{"compound": "initially clean monoclinic ZrO2(-111) with 6.8 × 10¹⁴ O atoms per cm² replaced, each by 2 Cl atoms", "system": "1.33 nm² cell", "method": "RPBE//r²SCAN+rVV10", "remark": "a rebuilt layer, which a real surface needn't reach", "change in the vacuum level from the unmodified surface, with potentials aligned deep in the slab [eV]": 1.56}
{"compound": "F-containing a-HfO2 with 1.7 HF/nm² adsorbed (rearranged structure)", "system": "1.20 nm² cell", "method": "RPBE//r²SCAN+rVV10", "remark": "a rebuilt layer, which a real surface needn't reach; one patch of a glass that a learned potential made", "change in the vacuum level from the unmodified surface, with potentials aligned deep in the slab [eV]": -0.71}
{"compound": "initially bare AlN(10-10), after replacing 4.3 N per nm² by 3 Br each", "system": "0.93 nm² cell", "method": "rev-vdW-DF2//r²SCAN+rVV10", "remark": "a rebuilt layer, which a real surface needn't reach", "change in the vacuum level from the unmodified surface, with potentials aligned deep in the slab [eV]": 2.33}
{"compound": "a rearranged form of bare β-Si3N4(0001), after replacing 4.0 N per nm² by 3 F each", "system": "1.50 nm² cell", "method": "r²SCAN+rVV10", "remark": "a rebuilt layer, which a real surface needn't reach", "change in the vacuum level from the unmodified surface, with potentials aligned deep in the slab [eV]": 1.12}
{"compound": "H-terminated Si(100)-(2×1), one H per dimer atom, after substituting I for 6.8 H per nm²", "system": "1.18 nm² cell", "method": "rev-vdW-DF2//r²SCAN+rVV10", "remark": "r2SCAN+rVV10 missed its lab check on level shifts", "change in the vacuum level from the unmodified surface, with potentials aligned deep in the slab [eV]": 0.43}
{"compound": "surface obtained from bare rutile TiO2(110) by removing 3.5 O per nm² and incorporating 2 F for every O lost", "system": "1.15 nm² cell", "method": "rev-vdW-DF2//r²SCAN+rVV10", "remark": "sensitive to the slab's thickness", "change in the vacuum level from the unmodified surface, with potentials aligned deep in the slab [eV]": 1.13}
{"compound": "Si0.5Ge0.5(100)-(2×1) bearing one H on each dimer atom, following adsorption of 3.3 HF per square nanometre", "system": "1.23 nm² cell", "method": "RPBE//r²SCAN+rVV10", "remark": "a rebuilt layer, which a real surface needn't reach; one random arrangement of the alloy; r2SCAN+rVV10 missed its lab check on level shifts", "change in the vacuum level from the unmodified surface, with potentials aligned deep in the slab [eV]": 0.37}
{"compound": "initially clean, siloxane-terminated α-quartz SiO2(0001) surface after adsorption of 7.0 HCl molecules per nm²", "system": "1.44 nm² cell", "method": "rev-vdW-DF2//r²SCAN+rVV10", "remark": "a rebuilt layer, which a real surface needn't reach", "change in the vacuum level from the unmodified surface, with potentials aligned deep in the slab [eV]": -0.56}
{"compound": "bixbyite In2O3(111) with 3.4 bridging OH nm⁻², after Br substitution of 3.4 OH nm⁻²", "system": "1.78 nm² cell", "method": "HSE06//r²SCAN+rVV10", "change in the vacuum level from the unmodified surface, with potentials aligned deep in the slab [eV]": 1.65}
{"compound": "HCl/SnO2(110) (rutile, 0.8 molecules nm⁻² adsorbed on the clean surface)", "system": "1.29 nm² cell", "method": "RPBE//r²SCAN+rVV10", "remark": "sensitive to the slab's thickness", "change in the vacuum level from the unmodified surface, with potentials aligned deep in the slab [eV]": 0.03}
{"compound": "initially bare MgO(100), after adsorbing 11.4 HCl per nm²", "system": "1.41 nm² cell", "method": "RPBE//r²SCAN+rVV10", "remark": "a rebuilt layer, which a real surface needn't reach", "change in the vacuum level from the unmodified surface, with potentials aligned deep in the slab [eV]": 2.97}
{"compound": "initially bare amorphous Al2O3, after replacing 0.9 O per nm² by 2 F each", "system": "1.11 nm² cell", "method": "RPBE//r²SCAN+rVV10", "remark": "a rebuilt layer, which a real surface needn't reach; one patch of a glass that a learned potential made; the slab may be too thin", "change in the vacuum level from the unmodified surface, with potentials aligned deep in the slab [eV]": -0.08}
{"compound": "HF-modified wurtzite ZnO(10-10) (8.9 molecules/nm² adsorbed on the clean surface)", "system": "1.34 nm² cell", "method": "HSE06//r²SCAN+rVV10", "remark": "a rebuilt layer, which a real surface needn't reach", "change in the vacuum level from the unmodified surface, with potentials aligned deep in the slab [eV]": 0.74}